First-principles data

## oxygen vacancy near the a-Al2O3/a-InGa3Zn2O8 interface, distance to interface 1 = 0.7 Å, in a-Al2O3, Al coordination number 3
TASK results
remark: one site in one model; one charge is only metastable; the same calculation in HSE06 missed its lab check
Fermi level above the amorphous InGa3Zn2O8 VBM at which charge states +1 and 0 have equal formation energy: 2.75 eV

## an O vacancy with added 2 F near the interface of amorphous HfO2 on amorphous InGa3Zn2O8, 1.0 Å into the amorphous HfO2 from interface 1
TASK results
remark: one site in one model; a metastable level in HSE06; the glass itself may hold the carrier; the same calculation in HSE06 missed its lab check
Fermi level above the amorphous InGa3Zn2O8 VBM at which charge states +2 and +1 have equal formation energy: 0.53 eV